First-principles data

compound; symmetry; theory; B0 [GPa]
WNbSi₄; F222, No. 22; PET-OMat-S (machine-learned potential); 187